Calculated properties

| compound | case | method | remark | log10 relative uptake rate of TiN with a NH adlayer with respect to SiO2 at 150 °C | log10 relative uptake rate of TiN with a NH adlayer with respect to SiO2 at 250 °C | log10 relative uptake rate of TiN with a NH adlayer with respect to SiO2 at 350 °C |
|---|---|---|---|---|---|---|
| TiN(111), with a full layer of NH in the places of the next N versus amorphous SiO2 with 4.1 OH per nm² | initial uptake of Mo(CO)6 with no inhibitor, p_precursor = 10 Pa | transition-state theory on r2SCAN+rVV10 (no better than guessing on published processes) | this method missed its lab check on sticking probabilities; first steps on ideal surfaces, not a film's selectivity; one patch of a glass that a learned potential made; the slab has a lower form; this approach missed its lab check on selectivity; uptake on NH-covered TiN may be too low | -3.7 | -2.7 | -2.0 |